Compound & Space group & System & observed & Method & Result \\
\hline
In3ScO6 & P-3m1, no. 164 & ε_[11-20] = +1.6%, uniaxial & - & GGA-PBE & a-axis lattice constant 3.532 angstrom; lattice constant c 12.52 angstrom; ρ_calc 5.886 g/cm3; nearest-neighbor distance averaged over all atoms 2.140 angstrom; smallest first-neighbour distance of oxygen 2.053 angstrom; distance from O to its farthest first-shell neighbor 2.295 angstrom \\
Ti2ZrHfO8 & C222, no. 21 & ε_biax = +1.5% in the (001) plane & - & GGA-PBE & distance from Ti to its farthest first-shell neighbor 2.003 angstrom; (001) out-of-plane strain -1.746 % \\
MoCu & R-3m & on the lattice of NbCu & - & r2SCAN meta-GGA & calculated Eg 0.00 eV \\
Pt & - & - & bulk modulus 276 GPa (fcc) & LAK & K0 208 GPa \\